Formula, Space group, System, Method, Remark, Result
NbWTe4, P-6m2, "P substituting for Te (next to 3 W), 1 in 16", r2SCAN, "doubtful: the average over energy may be far from the value at the Fermi level itself, and can even change the other way", DOS within ~0.4 eV of EF 0.494 states/eV per atom
Co3S4, Fd-3m, "P substituting for S, 12.5% P", PBEsol, "doubtful: the cells may differ in a second way, such as a distortion that only some of them made, so their differences needn't come from the stated change", DOS within ~0.4 eV of EF 0.620 states/eV per atom
TiAg intermetallic, P4/nmm, "neutral interstitial titanium, 32-atom cell", LDA, -, DOS within ~0.4 eV of EF 0.633 states/eV per atom
Cr2Te3 (chromium(III) telluride), R-3, -, LDA, doubtful, DOS within ~0.4 eV of EF 0.569 states/eV per atom
Sn5Ge3Si2, Cm, "indium atom occupying a tin lattice site (next to 4 Sn), 1 in 15", PBEsol, -, DOS within ~0.4 eV of EF 0.149 states/eV per atom
PbSiGe2, P-4m2, -, PBEsol, -, DOS within ~0.4 eV of EF 0.138 states/eV per atom; highest phonon frequency at q = 0 for the cell used in the calculation 349.3 cm^-1; SiGe–PbGe mixing energy (F-43m endmembers as reference) 73.10 meV per atom
hafnium zirconium molybdenum nitride (HfZrMoN3), P3m1, "neutral zirconium vacancy defect (site 1 of 2), 48-atom cell", optB88-vdW, -, DOS within ~0.4 eV of EF 0.382 states/eV per atom
SbVTe4, Pmn2_1, -, PBE, -, DOS within ~0.4 eV of EF 0.694 states/eV per atom
Si4CGe3, R3m, -, PBEsol, -, DOS within ~0.4 eV of EF 0.114 states/eV per atom
fluorite-type LuH2, Fm-3m, "neutral Lu vacancy, 24-atom cell", optB88-vdW, -, DOS within ~0.4 eV of EF 0.199 states/eV per atom
Cs2HgGeCl6, Amm2, "neutral Hg interstitial, 30-atom cell", PBE, -, DOS within ~0.4 eV of EF 0.056 states/eV per atom
Ru2CoCuAl8, P4/mmm, -, r²SCAN+rVV10, -, DOS within ~0.4 eV of EF 0.331 states/eV per atom
hafnium titanium selenide (HfTiSe4), -, "chlorine atom occupying a selenium lattice site (next to 2 Hf and 1 Ti) in a sheet, 4.17% Cl", PBE, doubtful, DOS within ~0.4 eV of EF 0.221 states/eV per atom
TiCrP, P-62m, "As substituting for P (6-fold site), 11.1% As", r²SCAN+rVV10, -, DOS within ~0.4 eV of EF 0.607 states/eV per atom
TaSiC2, P3m1, -, r2SCAN, "doubtful: the average over energy may be far from the value at the Fermi level itself, and can even change the other way", DOS within ~0.4 eV of EF 0.216 states/eV per atom
cubic trivanadium silicide, -, -, PBE+SOC, doubtful, DOS within ~0.4 eV of EF 1.173 states/eV per atom
VSi3C4, P3m1, -, LDA, -, DOS within ~0.4 eV of EF 0.280 states/eV per atom; degree of spin polarisation around EF 1.81 %; maximum spin magnetic moment on a single atom 0.161 μ_B
Nb2W2S3Se5, P3m1, "neutral sulfur vacancy defect (site 3 of 3), 36-atom cell", PBE+D3(BJ), doubtful, DOS within ~0.4 eV of EF 0.379 states/eV per atom
Fe4TeSeO12, Cmmm, -, revPBE, -, DOS within ~0.4 eV of EF 0.437 states/eV per atom; degree of spin polarisation around EF -45.20 %; maximum spin magnetic moment on a single atom 1.167 μ_B
lanthanum indium tin germanide (La4InSnGe4), P4/m, "neutral tin on the germanium site, 30-atom cell", PBE+D3(BJ), -, DOS within ~0.4 eV of EF 0.479 states/eV per atom
Ba2ZrTaO6, Fm-3m, -, AM05, doubtful, DOS within ~0.4 eV of EF 0.172 states/eV per atom
barium titanium tantalum oxide (Ba2TiTaO6), P4/mmm, "neutral interstitial tantalum, 30-atom cell", PBE, -, DOS within ~0.4 eV of EF 0.289 states/eV per atom
hafnium zirconium nitride (Hf3Zr2N5), R-3m, "neutral zirconium vacancy defect, 30-atom cell", optB88-vdW, -, DOS within ~0.4 eV of EF 0.263 states/eV per atom
tetragonal diplatinum silicide, -, -, PBEsol, -, DOS within ~0.4 eV of EF 0.268 states/eV per atom